DFT results

| Crystal | Symmetry | Functional | Density [g/cm³] | Mean distance to the nearest neighbour [Å] | Mean distance from Pt to its 8 nearest neighbours [Å] | Mean distance from Ag to its 8 nearest neighbours [Å] |
|---|---|---|---|---|---|---|
| Mg2AgPtSb2 | P-4m2 | r2SCAN | 7.558 | 2.734 | 2.725 | 2.815 |